Calculated properties

Compound; System; Functional; Remark; Vacuum level with the adsorbate relative to that of the adsorbate-free surface [eV]
β-Si3N4 (0001) with surface densities of 6.0 nm⁻² for NH2 and 6.0 nm⁻² for NH; adsorbed product of the step N-H* + Sb(NMe2)3 → N-Sb(NMe2)2* + HNMe2, θ = 0.67 nm⁻²; r2SCAN on r2SCAN+rVV10 geometries; the product may have lower forms; 0.12